Calculated properties

[HISS] XA-type Fe2CoSi (110) surface, film thickness 5.9 Å: magnetization M = 1.86 μB/atom
[r2SCAN+D3(BJ)] LiTiSi2O6 clinopyroxene (001) surface (C2/c, monoclinic), film thickness 5.0 Å: magnetization M = 0.10 μB/atom
[DFT (r2SCAN)] iron germanide Fe5Ge (P-3m1, trigonal), (11-20) surface plane, film thickness 4.0 Å: magnetization M = 2.36 μB/atom
[DFT-LDA] plutonium ruthenium silicide PuRu2Si2 (I4/mmm, tetragonal): magnetization M = 1.00 μB/atom
[PBEsol+SOC] GdInO3 (Pnma), (001) surface, 8.3 Å film: magnetization M = 1.39 μB/atom
[hybrid DFT (HSE06)] MnIr5 intermetallic (Cmmm, orthorhombic), (010) surface plane, film thickness 22.7 Å: magnetization M = 0.39 μB/atom
[PBEsol+SOC] MnAuCuAl intermetallic (F-43m, cubic), (110) surface plane, film thickness 4.3 Å: magnetization M = 1.08 μB/atom
[optPBE-vdW] MgCoO3 (R-3), (0001) surface, 18.0 Å film: magnetization M = 0.20 μB/atom
[vdW-DF] TiFe2Rh (F-43m): magnetization M = 1.17 μB/atom
[DFT-LDA] FeTaTe3 (P21/m), sheet, 2 layers: magnetization M = 0.35 μB/atom
[PBEsol+SOC] La2O3-type U2N3: magnetization M = 0.50 μB/atom
[hybrid DFT (HSE06)] Fe3PtNi3 intermetallic (I4mm, tetragonal), (100) surface plane, film thickness 5.1 Å (remark: doubtful: the cells may differ in a second way, such as a distortion that only some of them made, so their differences needn't come from the stated change): magnetization M = 1.80 μB/atom